{"formula": "K4SrCl6", "sg": "R-3c", "xc": "r2SCAN+rVV10 shifted to the HSE06 gap", "onset of direct absorption at 1 per μm [eV]": 6.51, "calculated onset above band gap [eV]": 0.06, "onset of direct absorption at 10 per μm [eV]": 7.34, "direct absorption at 589 nm [per μm]": 0.00, "efficiency of an ideal solar cell 0.5 μm thick by direct absorption [%]": 0.0}